Relaxed structures from a DFT study of Ca on Al's site next to Sc on Al's site in AlN (P63mc)

They can include metastable forms, forms that only their symmetry keeps from distorting, and reference structures, such as a clean host or a free molecule. Many lattices were held, and may come from another functional. Learned potentials proposed many of the starting structures, and made any amorphous part.

A supercell with the defect (78 Al, 1 Ca, 80 N and 1 Sc atoms, charge +1, net moment 2 μB), relaxed in HSE06:
160
Lattice="-12.4285 0 0 6.2142 -5.3817 9.9579 -1.5536 13.4542 0" pbc="T T T"
Al -7.747 4.508 0.009
Al -4.664 4.485 0
Al -1.571 4.513 0.001
Al -9.3 7.143 0.009
Al -3.134 7.149 0.004
Al -6.207 7.179 0.002
Al -10.826 9.73 0.039
Al -1.602 9.732 0.04
Al -7.752 9.856 0.005
Al -4.676 9.863 0.006
Al -9.206 12.597 0.036
Al -6.214 12.569 0.006
Al -3.222 12.6 0.035
N -9.173 1.882 1.847
N -0.148 1.885 1.847
N -7.767 -0.898 1.908
N -4.661 -0.9 1.9
N -1.553 -0.896 1.907
N -6.188 1.791 1.891
N -3.134 1.796 1.892
N -10.877 4.484 1.893
N -7.742 4.52 1.911
N -4.662 4.492 1.906
N -1.576 4.521 1.896
N -9.31 7.166 1.911
N -6.207 7.189 1.912
N -3.125 7.176 1.907
N -0.001 7.18 1.893
N -10.855 9.826 1.905
N -1.572 9.827 1.906
N -7.764 9.866 1.905
N -4.665 9.873 1.905
N -10.874 -1.068 2.003
Sc -10.876 0.902 2.429
Al -7.73 0.914 2.495
Al -4.66 0.897 2.494
Al -1.591 0.917 2.495
Al -9.294 3.626 2.479
Al -6.208 3.584 2.476
Al -3.107 3.591 2.478
Al -0.033 3.628 2.484
Al -10.877 6.276 2.479
Al -7.749 6.293 2.506
Al -4.669 6.277 2.501
Al -1.561 6.294 2.483
Al -9.302 8.954 2.502
Al -6.211 8.974 2.502
Al -3.129 8.959 2.502
Al 0.001 8.962 2.505
Al -10.858 11.613 2.534
Al -1.57 11.614 2.534
Al -7.761 11.657 2.504
Al -4.666 11.661 2.505
N -9.302 -1.81 4.422
N -6.211 -1.79 4.394
N -3.109 -1.789 4.394
N -0.02 -1.811 4.421
N -7.766 0.897 4.392
N -4.66 0.895 4.392
N -1.554 0.897 4.39
N -9.325 3.588 4.38
N -6.213 3.574 4.375
N -3.099 3.582 4.378
N -0.004 3.593 4.387
N -7.758 6.285 4.426
N -4.667 6.279 4.423
N -1.549 6.282 4.379
N 1.547 6.277 4.376
N -9.318 8.972 4.39
N -6.213 8.97 4.413
N -3.111 8.973 4.39
N 0 8.972 4.396
N 1.55 0.902 4.506
Al -7.766 4.461 4.945
Al -4.658 4.457 4.943
Al -9.341 7.181 4.949
Al -7.766 -0.894 4.99
Al -4.66 -0.894 4.984
Al -1.555 -0.893 4.991
Al 1.552 -0.913 4.985
Al -9.315 1.797 5
Al -6.212 1.785 4.98
Al -3.105 1.789 4.976
Al -0.011 1.803 5.004
Al -1.554 4.486 4.969
Al 1.55 4.482 4.967
Al -6.212 7.189 5.003
Al -3.09 7.183 4.95
Al 0 7.175 4.971
Al -7.773 9.875 4.982
Al -4.655 9.877 4.983
Al -1.556 9.86 4.996
Al 1.556 9.861 4.996
N -7.772 4.448 6.842
N -4.655 4.445 6.84
N -9.351 7.185 6.841
N -3.079 7.185 6.841
N -6.23 -3.574 6.872
N -3.092 -3.573 6.874
N 0.003 -3.592 6.888
N 3.104 -3.59 6.887
N -7.775 -0.887 6.882
N -4.66 -0.894 6.878
N -1.546 -0.889 6.882
N 1.552 -0.911 6.889
N -6.212 1.788 6.883
N -3.103 1.783 6.875
N -0.01 1.805 6.896
N 3.111 1.793 6.892
N -1.555 4.487 6.874
N 1.552 4.486 6.873
N 0 7.178 6.868
N -6.212 7.171 6.993
Al -7.834 6.239 7.319
Al -4.593 6.236 7.319
Al 1.548 0.89 7.448
Al -6.214 3.577 7.445
Al 1.539 6.277 7.45
Al -6.222 -1.771 7.464
Al -3.097 -1.77 7.467
Al 0 -1.794 7.47
Al 3.105 -1.791 7.469
Al -7.771 0.9 7.472
Al -4.656 0.896 7.467
Al -1.549 0.898 7.475
Al -3.092 3.567 7.45
Al -0.001 3.59 7.47
Al 3.093 3.574 7.455
Al -1.539 6.277 7.45
Al -3.101 8.973 7.455
Al 0 8.969 7.467
Al 3.1 8.974 7.454
Al -6.214 9.058 7.487
N -4.303 6.064 9.231
N 4.304 6.068 9.231
N -1.549 -4.49 9.353
N 1.555 -4.486 9.365
N 4.654 -4.486 9.352
N -4.661 -4.241 9.355
N 0 -1.794 9.375
N 3.105 -1.786 9.372
N -6.24 -1.723 9.35
N -3.079 -1.724 9.356
N -4.657 0.915 9.37
N -1.536 0.906 9.372
N 1.543 0.889 9.362
N 4.649 0.923 9.372
N -3.069 3.548 9.356
N -6.215 3.609 9.363
N 0.003 3.589 9.371
N 3.068 3.557 9.359
N -1.521 6.267 9.356
N 1.522 6.271 9.355
Ca -6.212 7.069 9.746
Al -6.257 -3.501 9.933
Al -3.065 -3.504 9.933
Al -4.662 -0.887 9.947
Al 0.009 -3.579 9.955
Al 3.098 -3.573 9.955
Al -6.216 1.781 9.956
